Computed values

crystal, system, method, remark, result
"thermal ALD of NiSi on Ni/Si-terminated NiSi(010) (axes b < a < c) from Ni(CH2CHCH2)Cp, then Si2Cl6, then H2", "doses: 10 Pa for 2 s then 100 Pa for 10 s then 100 Pa for 10 s, with 5 s purges", a mean-field microkinetic model on rev-vdW-DF2 (worse than guessing on published processes), "this model missed its lab check; growth from the precursor alone may be false; the precursor already loosens a ligand as it lands; the model has no sink for the precursor's carbon, so any that stays limits growth; saturation is unsure, as dense layers rebuild the surface; self-limited growth, off the film's composition, with solid C favoured", net Ni atom uptake per ALD cycle at 100 °C 1.8 atoms/nm²; net Si atom uptake per ALD cycle at 100 °C 0.00 atoms/nm²; net Ni atom uptake per ALD cycle at 300 °C 2.4 atoms/nm²; net Si atom uptake per ALD cycle at 300 °C 0.014 atoms/nm²
nickel thermal ALD on the Ni(111) surface by alternating NiCl₂ and SiH₄ pulses, "doses: 10 Pa for 2 s then 100 Pa for 10 s, with 5 s purges", a mean-field microkinetic model on RPBE//rev-vdW-DF2 (worse than guessing on published processes), "this model missed its lab check; growth may be false or begin too cold, as the functionals may put it too far downhill; some by-products' volatility is assumed; self-limited growth", net Ni atom uptake per ALD cycle at 300 °C 22 atoms/nm²; net Ni atom uptake per ALD cycle at 400 °C 21 atoms/nm²